Task: estimate the rev-vdW-DF2 result for the band of the O-H stretch of hydrogen-bonded OH bonded to Si (one mode per cell) at the reacting site before the step O-HfCl3* + HCOOH → O-HfCl2(O2CH)* + HCl (earlier: HfCl4 binds at O-H and loses Cl as HCl) on SiO2(101) (α-cristobalite, 4.9 single silanols/nm²) (1.6 nm² cell) (remark: not checked against measurements).
Answer: IR intensity per cell with the field normal to the surface 120 km/mol